DFT results

Compound, Symmetry, System, Functional, Remark, Result
SbFeO3, R3c, -, PBE+U, -, net moment 0.0 μB/atom
super-Cmcm indium antimonide, -, "+1.6% [001] uniaxial strain, lateral dimensions fixed", MACE-MPA-0 (machine-learned potential), doubtful: it relaxed to a cell whose proportions differ from the given one's by over 8%, "energy relative to the unstrained cell 0.700 meV/atom; uniaxial stress, positive in tension 0.458 GPa"
ScIn2AlO6, R3, -, DFT-PBEsol, -, lattice constant a 5.275 Å; lattice constant c 13.99 Å; density 5.876 g/cm³; mean distance to the nearest neighbour 1.985 Å; shortest distance from In to its first shell of neighbours 2.113 Å; longest distance from In to its first shell of neighbours 2.293 Å
TlInS3, R3m, (0001) plane strained biaxially by +1%, MACE-MPA-0+D3(BJ) (machine-learned potential), -, volume 22 Å³/atom
La2TiNbO7, Ama2, -, DFT (LDA), -, density 6.237 g/cm³; mean distance to the nearest neighbour 2.028 Å; lattice constant a 7.420 Å; lattice constant b 7.276 Å; lattice constant c 10.46 Å; mean distance from the Ti site to its 7 nearest neighbours 2.217 Å
PbHg3Zn2S6, P3m1, -, DFT-PBE, -, energy of formation -0.3 eV/atom
cubic perovskite cadmium zirconate, -, lattice fixed to that of CaZrO3, MACE-MPA-0 (machine-learned potential), without LO-TO splitting, top optical phonon 588 cm-1
Ga8P7As, R3, (0001) plane strained biaxially by +2%, DFT-PBEsol, -, strain normal to the (0001) plane -1.004 %